Calculated properties

Task: estimate the HSE06 on r2SCAN geometries result for an O atom (bonded to 2 In, 1 Ga and 1 Zn at 1.91 to 2.60 Å) in amorphous InGaZnO4 with a low mass density of 4.75 g cm⁻³ (defect-free, melt-quenched sample 7) (remark: such values missed their lab check; a learned potential made the glass).
Answer: NQCC C_Q for ¹⁷O 5.20 MHz